{"compound": "rutile-type IrO₂(110) with a rutile-type RuO₂(110) overlayer", "method": "r2SCAN+rVV10", "work of separation [J/m²]": 3.81, "smallest cross-interface atomic separation [angstrom]": 1.93, "work function of RuO₂ minus that of IrO₂ [eV]": -0.56}
{"compound": "orthorhombic CrB(111) with a hexagonal NiSb(101̄0) overlayer", "method": "r2SCAN+rVV10", "work of separation [J/m²]": 1.78, "smallest cross-interface atomic separation [angstrom]": 1.95, "work function of NiSb minus that of CrB [eV]": -0.36}